Computed values

[HSE06] KNa2YBr3Cl3 (P1): volume = 31.5 Å³ per atom
[HSE06] RbAuS2 (Cmcm): calculated lowest direct bandgap = 2.433 eV
[r2SCAN] Sr3Pd4Bi2Sb2 (P-3m1), neutral V_{Pd} (8-fold site), relative to the pure elements, supercell of 44 atoms (remark: doubtful: it includes the strain energy of another functional's geometry): formation enthalpy = 0.64 eV
[r²SCAN+SOC] LaPd2SbP (Cmme), Ag_{Pd} (5-fold site), site fraction 1/12 (remark: doubtful: it includes the strain energy of another functional's geometry): substitutional energy = 1.53 eV
[optB88-vdW] TaNi2Al5 (I4/mmm), W substituting for Ta, 1 in 5: mean density of states in a window of roughly ±0.4 eV centred on E_F = 0.350 states/eV per atom
[PBEsol] MgAu6Zn5(001) surface (Immm), thickness t = 19.7 Å: mean density of states in a window of roughly ±0.2 eV centred on E_F = 0.271 states/eV per atom
[LDA] TiBiAl2O6 (R3), neutral Li_{i}, relative to the pure elements, supercell of 40 atoms (remark: doubtful: it includes the strain energy of another functional's geometry): formation enthalpy = 0.83 eV
[PBEsol] Mg2PbF6 (P-31m) (remark: without LO-TO splitting): top zone-centre optical mode = 454 cm^-1
[PBEsol] ScZrRuCo(110) surface (F-43m), thickness t = 8.9 Å: calculated VBM–CBM gap = 0.00 eV
[r2SCAN] Pt8Pd (I4/mmm): lattice parameter a = 8.345 angstrom, c = 3.937 angstrom, density ρ = 20.19 g/cm³, average distance from each atom to its closest neighbor = 2.776 angstrom, minimum atomic pair distance r_min = 2.776 angstrom
[HSE06] CsC (Pnma) (remark: doubtful: the cell isn't fully relaxed): volume = 31.8 Å³ per atom
[r2SCAN] Sc6As2Te3Se (C2/m), neutral V_{Sc} (next to 2 As, 1 Se and 3 Te), calculated in a cell of 36 atoms: average displacement of first-nearest-neighbor atoms away from the defect site = 0.011 angstrom, maximum host-atom displacement Δr_max = 0.070 angstrom
[r2SCAN] Pd4P(110) surface (I4_1/a), thickness t = 7.2 Å: calculated VBM–CBM gap = 0.00 eV
[r2SCAN] SrCF(010) surface (C2/m), thickness t = 4.1 Å: electron affinity (EA) = 1.25 eV
[HSEsol] Ir2CoNiAl4 (P4/mmm), Au_{Ni}, site fraction 1/4: mean density of states in a window of roughly ±0.4 eV centred on E_F = 0.206 states/eV per atom, spin polarisation near the Fermi level = 32.17 %, total magnetic moment per cell = 4.303 μB, largest atomic spin magnetic moment = 1.426 μB
[TM] TiNbMoAl (P4mm): mean density of states in a window of roughly ±0.4 eV centred on E_F = 0.571 states/eV per atom
[BEEF-vdW] Zr2ZnIn(100) surface (I4/mmm), thickness t = 8.7 Å: mean density of states in a window of roughly ±0.2 eV centred on E_F = 0.976 states/eV per atom
[PET-OMat-S (machine-learned potential)] Y2CrMoCSi2 (Cm): Hill-averaged shear modulus G_H = 72.09 GPa, E_VRH = 183.8 GPa, Poisson's ratio (Hill) = 0.275, polycrystalline longitudinal sound velocity = 6.443 km/s, S-wave velocity of the polycrystalline material = 3.591 km/s, θ_D from the mean sound velocity = 465.6 K
[r2SCAN] Ba3Ta2O8 (R-3m), Zr_{Ta}, site fraction 1/4 (remark: doubtful): substitutional energy = 2.81 eV
[r2SCAN] NbVN2(100) surface (Imm2), thickness t = 7.1 Å: mean density of states in a window of roughly ±0.2 eV centred on E_F = 0.171 states/eV per atom, spin polarisation near the Fermi level = 65.13 %, largest atomic spin magnetic moment = 1.599 μB
[r²SCAN+rVV10] GaAl3N2P2(11-20) surface (P3m1), thickness t = 3.5 Å: E_surf = 0.59 J/m^2
[PET-OMat-S (machine-learned potential)] ZrNi5B2(100) surface (Immm), thickness t = 8.4 Å: E_surf = 2.33 J/m^2
[HSE06+D3(BJ)] V2Sn2S5Se3 (Pm): largest atomic spin magnetic moment = 1.407 μB
[r2SCAN] HP-Bi2O3, Si_{Bi} (3-fold site), site fraction 1/16 (remark: doubtful: the moment doesn't fit the electron count, so bands are partly filled on this k-mesh): total magnetic moment per cell = 0.778 μB, largest atomic spin magnetic moment = 0.036 μB
[BLYP] Ba2CaNi3Sn3Ge6 (Fmm2) (remark: doubtful: it includes the strain energy of another functional's geometry): mixing energy relative to BaNiSnGe2 and CaNiSnGe2 in the I4mm structure = 6.190 meV/atom
[PBEsol] SrSnS2(100) surface (Pmn2_1), thickness t = 8.3 Å: ionization potential (IP) = 4.46 eV
[PBEsol] TiTaGe(001) surface (I4/mmm), thickness t = 7.1 Å: mean density of states in a window of roughly ±0.2 eV centred on E_F = 0.785 states/eV per atom
[MN15-L] MgYAu2 (Fm-3m), Cd_{Mg}, site fraction 1/8: mean density of states in a window of roughly ±0.4 eV centred on E_F = 0.558 states/eV per atom
[HSE06] V3N2(0001) surface (R-3c), thickness t = 4.7 Å (remark: doubtful: it includes the strain energy of another functional's geometry): E_surf = 2.77 J/m^2
[MACE-MPA-0+D3(BJ) (machine-learned potential)] Sn5S2Se8 (C2/m): volume = 25.0 Å³ per atom
[r²SCAN+D3(BJ)-ATM] Pt2PTe3 (P-3m1): formation energy per atom = -0.34 eV atom⁻¹
[r²SCAN+rVV10] Hf2TaAu (P4/mmm), Mn_{Ta}, site fraction 1/8 (remark: doubtful: a missing or small moment may come from starting with too little spin, or none): substitutional energy = 0.23 eV